hexagonal AuSbTe (space group P63mc), NSP calculation | r2SCAN+rVV10 | formation energy: -0.03 eV/atom
rhombohedral LuTlO2 (space group R-3m) | HSE06+D3 | formation energy: -2.49 eV/atom
cubic InRh2Sc (space group Fm-3m) | DFT-r2SCAN | formation energy: -0.93 eV/atom
KBa2Ta3O10 (space group I4mm) | DFT-r2SCAN | formation energy: -3.15 eV/atom
rhombohedral Rh6Nb7 (space group R-3m) | DFT-r2SCAN | formation energy: -0.41 eV/atom
monoclinic Th2CuTe6 (space group Pm) | r2SCAN+rVV10 | formation energy: -1.01 eV/atom
LaAuSn (space group P63mc) | DFT-PBE | formation energy: -0.87 eV/atom
rhombohedral PtPbBr6 (space group R-3) | r2SCAN+rVV10 | formation energy: -0.56 eV/atom